tetragonal SnSi5 in I-4m2 by PBEsol → bulk modulus 82 GPa
rock-salt RbCl in Fm-3m by LDA → bulk modulus 22 GPa [lab value: bulk modulus = 16.21 GPa (rock salt, single crystal, 295 K, adiabatic, ultrasonic pulse)]
hexagonal K3Sb by PET-OMAD-S (machine-learned potential) → bulk modulus 12 GPa
CuAu-ordered InGaSb2 in P-4m2 by PET-OMAD-S (machine-learned potential) → bulk modulus 42 GPa
rhombohedral ordered Mg0.5Cd0.5GeO3 in R3 by PET-OMAD-S (machine-learned potential) → bulk modulus 164 GPa
monoclinic ordered Ba1.5Sr0.5NBr in Pm by PET-OMAD-S (machine-learned potential) → bulk modulus 40 GPa
NbWC in Pmn21 by PET-OMAD-S (machine-learned potential) → bulk modulus 263 GPa
tetragonal ordered Sc0.5Al0.5N in P-4m2, -1.6% (001) biaxial strain by PBEsol → bulk modulus 177 GPa